Calculated properties

| Crystal | System | Theory | Remark | Shortest Al–Ni bond [Å] | Largest bond length d(Al–Ni) [Å] | Minimum Al–Al bond length [Å] | max. Al-Al bond distance [Å] | Al(surface)-Cl(adsorbate) bond distance [Å] |
|---|---|---|---|---|---|---|---|---|
| clean NiAl(110) | surface Al atom (bonded to 6 Ni and 4 Al, and to Cl of the adsorbate; level with the adsorbate-free surface's top heavy atom; one of 2 alike) beside reacted SiH3Cl (split into SiH3 (on Ni) and Cl (on Al and Ni)), surface coverage 1.08 nm⁻² | r2SCAN+rVV10 | other products may be lower | 2.44 | 2.57 | 2.81 | 2.93 | 2.50 |